Relaxed structures from a DFT study of interstitial Cu at the P core of the perfect 60° dislocation in InP (F-43m)

They can include metastable forms and reference structures, such as a clean host or a free molecule. Learned potentials proposed many of the starting structures, and made any amorphous part.

The defect in the dipole's cell (CuIn288P288), relaxed in r2SCAN:
577
Lattice="19.6787 -20.5315 -0.9592 23.5939 20.5315 0.4259 0 0 16.707" pbc="T T T"
P 23.927 -3.849 -0.057
In 19.055 -2.976 -0.059
In 26.34 -2.991 -0.054
P 16.709 -3.88 0.046
P 11.433 -0.676 -0.018
P 21.711 -7.26 0.129
P 29.087 -7.184 0.141
In 24.117 -6.409 0.095
P 31.57 -3.563 0.094
P 21.523 -17.542 0.205
In 23.982 -16.667 0.194
P 24.144 -14.1 0.223
In 26.588 -13.26 0.23
P 26.646 -10.675 0.194
In 21.78 -9.821 0.202
In 29.077 -9.793 0.221
In 16.908 -6.423 0.212
In 31.515 -6.215 0.196
In 16.81 -16.682 0.266
P 16.952 -14.127 0.335
In 19.347 -13.244 0.261
P 19.38 -10.687 0.262
Cu 7.797 -0.629 0.343
In 14.623 -9.85 0.396
P 14.548 -7.317 0.408
In 34.193 -2.889 0.412
P 12.244 -10.712 0.532
In 12.042 -3.151 0.487
In 9.815 -6.634 0.64
P 42.124 -0.467 0.582
In 37.463 0.439 0.614
P 34.996 -0.412 0.696
P 7.401 -7.339 0.756
P 9.768 -4.129 0.773
P 38.005 2.958 0.767
In 5.199 -3.052 0.908
In 33.45 4.063 0.938
In 35.859 7.302 0.887
P 33.443 6.57 0.999
P 5.775 -0.602 1.101
In 1.301 0.46 1.103
P 31.093 3.181 1.065
In 31.015 10.675 1.101
P 9.407 3.128 1.208
In 28.662 7.346 1.171
P 28.618 9.87 1.201
In 11.952 3.822 1.318
P 11.836 6.397 1.27
P 26.313 6.42 1.301
In 14.256 7.286 1.332
P 21.475 9.801 1.34
P 14.231 9.878 1.262
In 16.667 10.702 1.327
In 23.87 10.669 1.303
P 23.912 13.219 1.34
P 16.728 13.278 1.328
In 26.301 14.087 1.288
In 9.826 0.681 1.413
In 26.45 3.876 1.355
P 19.119 6.386 1.386
In 21.522 7.243 1.37
In 19.172 14.104 1.365
P 26.422 16.625 1.379
P 19.393 16.663 1.433
In 21.845 17.547 1.434
P 14.901 -0.541 1.512
P 16.87 2.959 1.456
P 24.11 2.957 1.469
In 19.279 3.824 1.479
In 17.269 0.411 1.64
P 22.16 -0.466 1.726
P 29.314 -0.419 1.714
In 24.526 0.424 1.712
P 20.277 -3.852 2.048
In 22.661 -2.992 2.006
In 31.418 0.854 2.02
P 27.671 -3.801 2.07
In 15.506 -3.011 2.113
In 30.116 -2.896 2.121
P 25.372 -7.246 2.195
In 20.489 -6.404 2.21
In 27.794 -6.376 2.212
P 17.939 -17.572 2.345
In 20.359 -16.664 2.298
P 20.526 -14.105 2.343
In 22.943 -13.238 2.31
P 22.993 -10.672 2.291
P 30.28 -10.696 2.328
In 25.414 -9.82 2.275
P 18.109 -7.277 2.299
P 32.728 -7.148 2.31
In 15.807 -13.237 2.433
In 18.191 -9.826 2.354
P 15.808 -10.697 2.472
In 13.362 -6.497 2.513
In 35.2 -6.378 2.456
P 13.227 -3.966 2.544
P 35.386 -3.802 2.508
In 11.048 -9.913 2.636
In 37.898 -2.992 2.567
P 11.011 -7.401 2.709
P 38.554 -0.484 2.696
In 41.002 0.431 2.675
In 34.044 0.682 2.824
In 6.286 -6.446 2.869
In 8.754 -3.141 2.877
In 36.952 3.92 2.868
P 6.359 -3.907 2.969
P 34.559 3.164 3.004
P 37.015 6.448 2.959
In 32.26 7.37 3.103
P 2.44 -0.432 3.185
In 4.919 0.46 3.235
P 5.512 2.981 3.23
In 29.918 4.045 3.166
P 29.87 6.553 3.246
P 32.219 9.883 3.173
In 8.019 3.812 3.305
P 8.118 6.394 3.286
In 27.447 10.719 3.305
In 13.011 10.766 3.34
P 13.166 2.854 3.419
P 27.646 3.012 3.449
P 15.469 6.379 3.436
In 10.578 7.226 3.357
In 25.118 7.278 3.394
P 17.866 9.816 3.422
P 25.069 9.827 3.385
In 20.284 10.668 3.432
P 27.481 13.258 3.364
In 22.769 14.111 3.441
P 9.644 -0.742 3.452
In 13.609 0.264 3.535
In 15.587 3.792 3.524
In 22.904 3.839 3.547
P 22.74 6.393 3.461
In 17.891 7.241 3.469
P 20.355 13.233 3.452
P 22.988 16.668 3.519
In 25.403 17.586 3.497
P 20.524 2.965 3.586
P 18.541 -0.458 3.77
P 25.756 -0.471 3.835
In 20.919 0.423 3.779
In 28.075 0.5 3.765
P 23.927 -3.849 4.119
In 19.053 -2.976 4.117
In 26.339 -2.991 4.123
P 16.708 -3.881 4.223
P 21.71 -7.259 4.305
P 29.086 -7.179 4.32
In 24.116 -6.409 4.271
P 31.569 -3.561 4.272
P 21.526 -17.539 4.377
In 16.81 -16.68 4.441
In 23.988 -16.667 4.364
P 24.145 -14.099 4.396
In 26.586 -13.25 4.409
In 19.347 -13.243 4.437
P 19.38 -10.686 4.438
P 26.643 -10.666 4.373
In 21.78 -9.82 4.378
In 29.076 -9.787 4.404
In 16.91 -6.422 4.388
In 31.514 -6.213 4.375
P 16.953 -14.126 4.511
In 14.626 -9.854 4.573
P 14.554 -7.323 4.588
In 34.192 -2.888 4.589
P 11.522 -0.683 4.589
P 12.245 -10.712 4.706
In 12.083 -3.147 4.679
In 9.815 -6.611 4.812
P 42.127 -0.466 4.756
In 37.462 0.44 4.79
P 7.407 -7.339 4.938
P 9.781 -4.114 4.942
P 34.995 -0.412 4.872
P 38.005 2.959 4.942
In 5.355 -2.952 5.091
In 33.451 4.063 5.115
In 35.86 7.302 5.062
P 31.093 3.182 5.241
P 33.444 6.57 5.175
P 6.05 -0.457 5.315
In 1.303 0.463 5.27
In 28.662 7.347 5.348
In 31.017 10.676 5.279
In 8.54 0.444 5.401
P 9.232 2.926 5.396
P 11.783 6.272 5.445
P 14.211 9.834 5.439
P 28.62 9.871 5.38
In 11.823 3.635 5.482
In 26.45 3.877 5.532
P 26.313 6.421 5.479
In 14.202 7.223 5.506
In 21.529 7.254 5.548
P 21.489 9.814 5.518
In 16.647 10.679 5.504
In 23.886 10.692 5.48
P 23.948 13.248 5.517
P 16.721 13.261 5.506
In 19.165 14.096 5.543
In 26.34 14.146 5.464
P 16.878 2.96 5.639
P 24.11 2.957 5.647
P 19.126 6.394 5.565
P 19.39 16.658 5.612
P 26.54 16.696 5.561
In 21.841 17.547 5.614
P 14.962 -0.55 5.702
In 19.283 3.831 5.658
In 17.3 0.414 5.834
P 22.159 -0.465 5.903
P 29.314 -0.419 5.89
In 24.525 0.425 5.889
P 20.278 -3.852 6.225
P 27.67 -3.8 6.248
In 22.661 -2.991 6.183
In 31.417 0.855 6.196
In 15.512 -3.014 6.304
In 30.114 -2.895 6.299
P 25.37 -7.244 6.373
In 20.489 -6.404 6.388
In 27.792 -6.375 6.391
P 17.939 -17.57 6.52
In 20.36 -16.662 6.471
P 20.525 -14.103 6.519
In 22.943 -13.238 6.486
P 22.991 -10.672 6.468
P 30.277 -10.717 6.501
In 18.192 -9.825 6.532
In 25.411 -9.817 6.454
P 18.109 -7.277 6.477
P 32.725 -7.158 6.485
In 15.809 -13.238 6.611
In 35.196 -6.384 6.631
P 15.81 -10.699 6.651
In 13.371 -6.508 6.702
P 13.244 -3.991 6.736
P 35.383 -3.806 6.684
In 37.895 -2.993 6.743
In 11.048 -9.911 6.809
In 41.001 0.434 6.847
P 11.012 -7.4 6.877
P 38.553 -0.484 6.87
In 6.281 -6.447 7.043
In 34.042 0.682 6.999
In 36.953 3.92 7.043
In 8.774 -3.174 7.081
P 37.016 6.447 7.134
P 6.374 -3.911 7.166
P 34.56 3.162 7.18
In 29.919 4.044 7.343
In 32.262 7.369 7.279
P 32.22 9.881 7.35
P 2.437 -0.43 7.353
In 4.904 0.46 7.392
P 5.48 2.989 7.421
P 29.871 6.552 7.423
P 9.538 -0.736 7.466
In 7.982 3.815 7.473
P 8.106 6.394 7.466
In 10.572 7.198 7.52
In 27.446 10.723 7.48
In 13.006 10.752 7.513
P 27.478 13.261 7.541
In 13.56 0.261 7.643
P 13.15 2.842 7.586
P 27.647 3.011 7.625
P 15.458 6.372 7.609
P 22.741 6.395 7.638
In 17.881 7.238 7.642
In 25.118 7.281 7.571
P 17.863 9.812 7.597
P 25.069 9.83 7.562
In 20.283 10.668 7.607
P 20.36 13.233 7.626
In 22.775 14.113 7.613
In 15.567 3.787 7.691
In 22.904 3.841 7.724
P 23.002 16.67 7.688
In 25.421 17.586 7.66
P 20.526 2.966 7.763
In 28.075 0.499 7.942
P 18.555 -0.459 7.961
P 25.756 -0.471 8.012
In 20.927 0.425 7.963
P 23.926 -3.849 8.297
In 19.059 -2.978 8.298
In 26.337 -2.99 8.3
P 16.717 -3.884 8.41
P 31.567 -3.566 8.447
P 21.709 -7.261 8.483
P 29.085 -7.187 8.495
In 24.115 -6.409 8.45
In 31.512 -6.219 8.549
P 21.513 -17.537 8.557
In 16.812 -16.679 8.618
In 23.968 -16.66 8.551
P 24.139 -14.094 8.577
In 26.581 -13.25 8.589
In 19.348 -13.242 8.615
P 19.378 -10.685 8.618
P 26.641 -10.667 8.55
In 21.78 -9.822 8.557
In 29.076 -9.798 8.576
In 16.912 -6.423 8.569
P 11.421 -0.633 8.621
P 16.952 -14.124 8.69
In 14.628 -9.861 8.755
P 14.559 -7.333 8.776
In 12.061 -3.087 8.822
In 34.188 -2.89 8.763
P 12.246 -10.717 8.878
P 42.123 -0.465 8.927
In 9.823 -6.626 8.986
P 34.991 -0.413 9.047
In 37.457 0.441 8.963
P 7.409 -7.339 9.11
P 9.802 -4.137 9.135
P 38.006 2.96 9.119
In 35.86 7.298 9.237
In 5.341 -2.941 9.269
In 33.451 4.06 9.29
In 1.297 0.465 9.44
P 31.094 3.177 9.417
P 33.444 6.566 9.35
P 6.026 -0.455 9.482
In 8.552 0.386 9.507
In 28.663 7.347 9.524
In 31.016 10.676 9.453
P 9.212 2.895 9.551
In 11.795 3.614 9.642
P 11.777 6.257 9.617
P 14.208 9.827 9.614
P 28.62 9.871 9.555
In 26.337 14.145 9.642
In 26.452 3.878 9.708
P 19.12 6.389 9.738
P 26.314 6.422 9.654
In 14.193 7.214 9.679
In 21.523 7.251 9.723
P 21.485 9.812 9.694
In 16.644 10.675 9.679
In 23.882 10.691 9.656
P 23.945 13.247 9.693
P 16.72 13.258 9.681
In 19.165 14.095 9.716
P 26.533 16.695 9.737
P 16.865 2.955 9.807
P 24.112 2.957 9.823
In 19.273 3.825 9.831
P 19.392 16.657 9.784
In 21.846 17.546 9.781
P 14.921 -0.555 9.852
In 17.265 0.406 9.999
P 22.165 -0.465 10.084
P 29.314 -0.421 10.067
In 24.53 0.425 10.069
P 20.28 -3.853 10.407
P 27.67 -3.802 10.423
In 22.663 -2.992 10.363
In 31.419 0.851 10.375
In 15.501 -3.006 10.475
In 30.114 -2.897 10.474
P 22.991 -10.673 10.648
In 25.412 -9.821 10.634
P 25.371 -7.247 10.551
In 20.489 -6.405 10.567
In 27.792 -6.378 10.565
P 17.937 -17.572 10.698
In 20.357 -16.661 10.654
P 20.525 -14.103 10.698
In 22.944 -13.239 10.669
P 30.276 -10.722 10.676
In 18.19 -9.824 10.712
P 18.108 -7.275 10.66
P 32.724 -7.16 10.66
In 15.808 -13.238 10.792
P 15.809 -10.699 10.836
In 35.195 -6.385 10.805
In 13.361 -6.488 10.868
P 13.222 -3.967 10.885
P 35.381 -3.808 10.857
In 37.891 -2.994 10.913
In 11.052 -9.926 10.983
P 11.018 -7.418 11.05
P 38.544 -0.485 11.043
In 40.989 0.434 11.015
In 6.278 -6.456 11.214
In 8.757 -3.186 11.243
In 34.044 0.682 11.179
In 36.952 3.92 11.221
P 6.36 -3.92 11.336
P 37.014 6.448 11.313
P 34.559 3.163 11.358
P 2.413 -0.432 11.527
In 4.873 0.459 11.548
In 29.919 4.04 11.518
In 32.261 7.364 11.454
P 32.221 9.876 11.523
P 9.514 -0.747 11.614
P 5.473 2.983 11.597
In 7.979 3.803 11.623
P 8.105 6.383 11.64
P 29.871 6.549 11.597
In 10.57 7.192 11.689
In 25.116 7.278 11.745
P 25.066 9.827 11.737
In 13.004 10.75 11.686
In 27.443 10.718 11.655
P 27.474 13.255 11.717
In 13.541 0.263 11.805
P 13.144 2.842 11.753
P 27.647 3.009 11.801
P 15.456 6.369 11.784
P 22.739 6.393 11.812
In 17.879 7.236 11.817
P 17.86 9.81 11.773
In 20.28 10.666 11.782
P 20.355 13.231 11.802
In 22.769 14.11 11.788
In 25.409 17.583 11.832
P 20.525 2.964 11.934
In 15.563 3.785 11.861
In 22.904 3.839 11.898
P 22.992 16.667 11.862
P 18.546 -0.46 12.124
In 20.921 0.423 12.136
In 28.077 0.498 12.119
P 25.758 -0.473 12.191
P 23.928 -3.85 12.475
In 19.05 -2.977 12.474
In 26.34 -2.992 12.478
In 24.117 -6.41 12.627
P 16.703 -3.874 12.587
P 31.568 -3.564 12.623
P 21.518 -17.541 12.736
In 23.982 -16.671 12.737
P 26.644 -10.678 12.729
In 21.779 -9.821 12.734
In 29.075 -9.795 12.748
P 21.711 -7.261 12.661
P 29.086 -7.185 12.67
In 16.905 -6.415 12.747
In 31.513 -6.217 12.723
In 16.81 -16.684 12.797
P 24.143 -14.103 12.758
In 26.588 -13.265 12.771
In 19.347 -13.244 12.794
P 19.38 -10.687 12.795
P 11.393 -0.637 12.771
P 16.953 -14.129 12.868
In 14.622 -9.845 12.933
P 14.547 -7.312 12.95
In 34.192 -2.89 12.94
In 12.047 -3.085 12.979
P 12.244 -10.712 13.062
P 42.097 -0.468 13.098
In 37.463 0.439 13.143
In 9.819 -6.656 13.152
P 34.996 -0.413 13.225
P 7.403 -7.355 13.28
P 9.8 -4.167 13.283
P 38.005 2.958 13.297
In 5.326 -2.961 13.44
In 35.86 7.301 13.418
In 33.451 4.063 13.469
P 33.444 6.57 13.529
P 5.972 -0.463 13.647
In 8.461 0.403 13.598
In 1.261 0.468 13.604
P 31.094 3.181 13.596
In 31.014 10.662 13.626
P 9.217 2.879 13.705
In 28.66 7.339 13.699
P 28.616 9.862 13.728
In 11.803 3.617 13.809
P 11.778 6.258 13.793
P 26.311 6.417 13.829
P 14.208 9.829 13.79
In 23.881 10.687 13.831
In 26.33 14.137 13.817
In 26.449 3.873 13.884
P 19.124 6.39 13.911
In 14.196 7.218 13.855
In 21.527 7.25 13.897
P 21.485 9.81 13.868
In 16.644 10.676 13.855
P 23.938 13.243 13.868
P 16.717 13.258 13.856
In 19.16 14.093 13.892
P 26.517 16.687 13.91
P 14.918 -0.539 14.024
P 16.874 2.958 13.976
P 24.109 2.955 13.999
In 19.281 3.827 14.003
P 19.38 16.655 13.957
In 21.829 17.543 13.952
P 29.316 -0.42 14.244
In 17.275 0.408 14.165
In 24.525 0.423 14.244
P 22.159 -0.466 14.259
In 22.661 -2.992 14.537
P 20.278 -3.853 14.579
P 27.672 -3.802 14.6
In 31.42 0.855 14.552
P 25.373 -7.247 14.726
In 20.489 -6.404 14.742
In 27.794 -6.377 14.742
In 15.498 -2.992 14.658
In 30.116 -2.896 14.652
In 20.358 -16.667 14.83
In 22.943 -13.239 14.844
P 22.993 -10.673 14.823
P 30.277 -10.709 14.85
In 25.414 -9.821 14.807
P 18.108 -7.276 14.831
P 32.726 -7.152 14.836
P 17.938 -17.574 14.877
P 20.526 -14.107 14.875
In 18.19 -9.824 14.886
In 15.807 -13.237 14.965
P 15.808 -10.697 15.005
In 13.353 -6.471 15.047
In 35.198 -6.38 14.983
P 35.384 -3.804 15.036
P 13.207 -3.937 15.062
In 37.897 -2.993 15.096
In 11.049 -9.913 15.167
P 11.009 -7.401 15.238
P 38.553 -0.485 15.225
In 41.002 0.43 15.206
In 6.265 -6.481 15.383
In 8.731 -3.272 15.383
In 34.045 0.682 15.355
In 36.952 3.92 15.399
P 6.322 -3.952 15.515
P 34.559 3.163 15.535
P 37.015 6.447 15.491
In 32.261 7.37 15.633
P 9.464 -0.789 15.66
P 2.359 -0.439 15.686
In 4.814 0.438 15.719
In 29.918 4.044 15.696
P 32.219 9.883 15.703
P 5.489 2.953 15.784
In 8.001 3.762 15.783
P 8.117 6.357 15.823
P 29.871 6.552 15.776
In 27.438 10.703 15.829
P 13.174 2.91 15.944
In 10.573 7.21 15.857
In 25.113 7.271 15.922
P 17.866 9.819 15.949
P 25.06 9.818 15.914
In 13.008 10.76 15.86
P 27.461 13.238 15.891
In 13.679 0.377 16.016
P 27.646 3.011 15.979
In 15.608 3.817 16.034
P 15.473 6.394 15.96
P 22.735 6.389 15.99
In 17.896 7.247 15.991
In 20.284 10.668 15.958
P 20.351 13.232 15.977
In 22.764 14.107 15.962
P 22.97 16.663 16.034
In 25.38 17.576 15.998
P 20.521 2.964 16.113
In 22.901 3.835 16.075
P 18.537 -0.46 16.302
In 20.915 0.422 16.312
In 28.076 0.499 16.295
P 25.757 -0.472 16.365
